First-principles data

## CaZn₂O₃ [Immm], pressurized to 10 GPa
GGA-PBEsol results
cell volume per atom: 11 Å³/atom

## SnTi3C2Se2 [P3m1], at 4 GPa
GGA-PBEsol results
cell volume per atom: 14 Å³/atom

## Cu₂Zn₃Ga₃ [R32]
PET-OMAD-S (machine-learned potential) results
cell volume per atom: 14 Å³/atom

## C₆H₄F₄Br₂P₂ [P1̄], pressurized to 3 GPa
HSE06+D3 results
cell volume per atom: 13 Å³/atom

## Ca₂MgRhO₆ [R3̄]
GGA-PBEsol results
cell volume per atom: 11 Å³/atom

## SnNi₃S₄ [P4̄3m]
PET-OMat-S (machine-learned potential) results
cell volume per atom: 18 Å³/atom

## Ta₂TiSi₃C₆ [P3m1], +1% biaxial strain parallel to (112̄0)
HSE06 hybrid DFT results
cell volume per atom: 12 Å³/atom

## ordered Ga₀.₇₅Al₀.₂₅Sb [Cm]
r2SCAN meta-GGA results
cell volume per atom: 29 Å³/atom

## BaSrAgP [F4̄3m]
GGA-PBEsol results
cell volume per atom: 28 Å³/atom

## Mn₂Rh₃Sb [P3̄m1], -3% biaxial strain parallel to (0001)
GGA-PBEsol results
cell volume per atom: 14 Å³/atom

## trizinc divanadate [R3̄m], -1% biaxial strain parallel to (0001)
GGA-PBEsol results
cell volume per atom: 11 Å³/atom

## Fe₃Co₂PtNi₂ [Fmmm]
HSE06 hybrid DFT results
remark: doubtful: the cell isn't fully relaxed
cell volume per atom: 12 Å³/atom

## Ti₃Br₂Cl₄ [P3m1]
SevenNet-0+D3(BJ) (machine-learned potential) results
cell volume per atom: 21 Å³/atom

## Co6RuNi [Pmm2]
MACE-MPA-0 (machine-learned potential) results
cell volume per atom: 11 Å³/atom

## C₄Cl₃CoO₄Ge [R3]
rVV10 results
cell volume per atom: 19 Å³/atom

## SrCaMgH₆ [P3m1]
r2SCAN meta-GGA results
cell volume per atom: 11 Å³/atom